With PBEsol+DMFT, we obtain for Cr4CN (space group I-4m2, No. 119) a highest long-lived on-site d-electron moment in the paramagnetic (PM) phase of 0.390 Bohr magnetons, a largest equal-time local magnetic moment of any d shell of 2.037 Bohr magnetons and a mass enhancement factor of 1.476.